DFT results

When a Co-for-Mg substitution in wolframite-type MgWO₄ (1 out of 8) is calculated with PBEsol, the net spin magnetisation per cell is 3 μB and the largest single-site spin moment (m_max) is 2.482 μB.
We ran PET-MAD-S 1.6 (machine-learned potential) on In₆P₂As₃Sb [#10] and found that its mean atomic volume is 23.1 A^3/atom.
We ran r2SCAN+D3(BJ)-ATM+SOC on the (001) surface of AgAl [P21/m] (19.9 Å film) and found that its vacuum work function is 4.45 eV.
We ran BEEF-vdW on a P-for-Si substitution (site 1 of 5) in Ti₃Si₅C₈ [#156] (5% P doping) (remark: doubtful) and found that its net spin magnetisation per cell is 0.988 μB.
We ran r2SCAN+rVV10 on the neutral Mo vacancy in SnMoSe₄ [#8] (periodic cell with 36 atoms) and found that its average outward relaxation of the first-neighbor shell around the defect is -0.023 angstrom and its maximum host-atom displacement Δr_max is 1.528 angstrom.
We ran WC on the neutral W self-interstitial in CuInW₂O₈ [#3] (periodic cell with 24 atoms) and found that its net spin magnetisation per cell is 1.982 μB and its largest single-site spin moment (m_max) is 1.160 μB.
We ran HSE06 on the (100) surface of Ta6Nb5 [C2/m] (5.9 Å film) (remark: doubtful: it includes the strain energy of another functional's geometry) and found that its surface energy σ is 2.77 J/m2.
We ran PBEsol on Pb₅S₄Te [#71] and found that its bulk modulus B is 55 GPa.
When P substituting for Cu in LaCuO3 [R-3c] (1 in 8) is calculated with PBEsol+DMFT, the largest local d moment surviving at long times in the paramagnet is 0.216 μB and the largest instantaneous d-electron local moment is 0.958 μB.
When a Re-for-vanadium substitution in D022 VAl₃ [#139] (1 out of 9) is calculated with r2SCAN, the substitutional energy is 0.55 eV.
When Hf₂CoAl₈ [#123] is calculated with r2SCAN+SOC, the density of states N(E) averaged over approximately E_F ± 0.4 eV is 0.342 states/eV per atom.
When a substitutional Ge dopant in fcc Ag (1 out of 27) is calculated with PBEsol (remark: doubtful), the density of states N(E) averaged over approximately E_F ± 0.4 eV is 0.278 states/eV per atom.
We ran HSE06 on In substituting for Mg in MgAg2TeSe4 [Imma] (1 in 4) and found that its density of states N(E) averaged over approximately E_F ± 0.4 eV is 0.115 states/eV per atom.
We ran PBEsol+DMFT on the neutral Sn vacancy in Rh₆SnSb [#225] (periodic cell with 32 atoms) and found that its largest local d moment surviving at long times in the paramagnet is 0.111 μB and its largest instantaneous d-electron local moment is 1.254 μB.
When a N-for-O substitution (site 2 of 4) in MgZrTa₂O₈ [#3] (1 out of 16) is calculated with r2SCAN, the net spin magnetisation per cell is 1 μB.
We ran r2SCAN+D3(BJ) on BaCdOS [#186] and found that its average electron effective mass is 0.27 mₑ.